Simulation summary

LDA predicts that cubic VRbN$_2$ (Fd$\bar{3}$m, #227) has a mean electron effective mass of 0.19 electron masses.

PBEsol+DMFT predicts that monoclinic Fe$_2$NiSe$_4$ (C2/m, #12) ((001) biaxial strain, ε = -2.25%) has a largest lasting moment of a d shell in the paramagnet of 1.744 μB, a largest instantaneous moment of a d shell of 2.358 μB and a mass enhancement of the quasiparticles of 3.182.

HSE predicts that triclinic AlY$_3$La$_4$O$_{12}$ (P$\bar{1}$, #2) ((100) biaxial strain, ε = +1.2%) has a calculated band gap of 5.84 eV.

MACE-MPA-0 (machine-learned potential) predicts that cubic AlFeRuZr (F$\bar{4}$3m, #216) (remark: without LO-TO splitting) has a highest zone-center phonon frequency of 283 cm⁻¹.

PET-OMAD-S (machine-learned potential) gives TiZr2Ru4Ge2Si2 (Immm) a shear modulus (Hill average) of 73.40 GPa, a Young's modulus (Hill average) of 194.5 GPa, a Poisson's ratio (Hill average) of 0.325, a longitudinal speed of sound in a polycrystal of 5.893 km/s, a transverse speed of sound in a polycrystal of 3.001 km/s and an elastic Debye temperature of 401.7 K.

optB88-vdW gives monoclinic InSb$_2$Se$_4$ (C2/m, #12) (C2/m-ordered, unlike-pair fraction 47%) (remark: doubtful: it includes the strain energy of another functional's geometry) an energy relative to the C2/m order with 40% unlike pairs of 5.892 meV/atom.

PET-OMat-S (machine-learned potential) predicts that hexagonal WO3 (P6/mmm) (+2% biaxial strain in the (11-20) plane) has an energy relative to the unstrained cell of 17.04 meV/atom and a mean in-plane stress, positive in tension of 8.443 GPa.

r²SCAN+rVV10 gives monoclinic HgCN$_2$ (P2$_1$/c, #14) (pressurized to 2 GPa) a hole mass (harmonic mean over directions) of 1.020 m_e.

GGA-PBEsol predicts that rhombohedral H$_4$MnSb$_3$NS$_6$ (R3, #146) has an elastic constant C44 of 14.26 GPa, a largest spin moment on one atom of 4.226 μB, a Poisson's ratio (Hill average) of 0.233, a longitudinal speed of sound in a polycrystal of 3.261 km/s, a transverse speed of sound in a polycrystal of 1.925 km/s and an elastic Debye temperature of 242.0 K.

HISS gives Fe4Pt3Pd (C2/m) a net magnetic moment of 1.83 μB per atom.

r²SCAN+SOC predicts that cubic Ir$_4$ScMg (F$\bar{4}$3m, #216) (+1% strain applied along the [111] axis) has a density of states within about 0.2 eV of the Fermi level of 0.877 states/eV per atom.

GGA-PBEsol predicts that hexagonal AgCo$_7$ (P$\bar{6}$m2, #187) has a volume of 11.1 Å³ per atom.

GGA-PBEsol gives rhombohedral Bi$_2$ScNaO$_6$ (R3, #146) (remark: doubtful) a hole mass (harmonic mean over directions) of 1.662 m_e.

PET-OMat-S (machine-learned potential) predicts that trigonal In$_3$Ag$_2$Ni$_6$Pd (P3m1, #156) has an elastic constant C11 of 206.4 GPa, an elastic constant C12 of 114.9 GPa, an elastic constant C13 of 80.04 GPa, an elastic constant C33 of 172.6 GPa and an elastic constant C44 of 3.70 GPa.

Experimentally, YN (Fm-3m) has a band gap of 1.5 eV. HSE gives rock-salt YN a calculated band gap of 1.09 eV.

r²SCAN gives tetragonal Ni$_2$Cu$_2$Co (I4mm, #107) a calculated band gap of 0.00 eV.

HSE06+D3(BJ) gives monoclinic C$_6$H$_7$NO$_3$ (P2$_1$/m, #11) (pressurized to 3 GPa) a calculated smallest direct gap of 4.195 eV.

HISS+SOC gives tetragonal Co$_3$WSi$_5$ (I$\bar{4}$m2, #119) ((001) biaxial strain, ε = -0.8%) a calculated band gap of 0.00 eV.

As measured, unstrained Al4CO4 (orthorhombic) has a refractive index of 2.01 (at 589 nm, greatest principal value). v2-sregTM gives orthorhombic Al$_4$CO$_4$ (Cmc2$_1$, #36) (-0.5% strain applied along the [100] axis) an onset of strong absorption (10 per μm) of 5.216 eV, a reflectance at 589 nm of 9.280 %, a refractive index at 589 nm of 1.876, an extinction coefficient at 589 nm of 0.000, a refractive index at 193 nm of 2.442 and an extinction coefficient at 193 nm of 0.773.

r²SCAN predicts that PtRu8 (I4/mmm) (on the lattice of PtNi8) has a density of states within about 0.2 eV of the Fermi level of 0.759 states/eV per atom.

GGA-PBEsol predicts that trigonal NbTa$_2$Hf$_9$O$_3$ (P$\bar{3}$m1, #164) (-1.5% strain applied along the [0001] axis) has a density of states within about 0.4 eV of the Fermi level of 0.670 states/eV per atom, an energy relative to the unstrained cell of 3.332 meV/atom and a uniaxial stress, positive in tension of -4.008 GPa.

HSE predicts that trigonal TlBaO$_6$I (P312, #149) has a volume of 16.6 Å³ per atom.

PET-OMat-S (machine-learned potential) predicts that cubic AlAuCo (F$\bar{4}$3m, #216) (remark: not the ground state) has an elastic constant C11 of 96.38 GPa, an elastic constant C12 of 113.8 GPa and an elastic constant C44 of -12.49 GPa.

HLE17 predicts that tetragonal TaLuN$_2$O (P4mm, #99) (pressurized to 10 GPa) has a hole mass (harmonic mean over directions) of 0.493 m_e.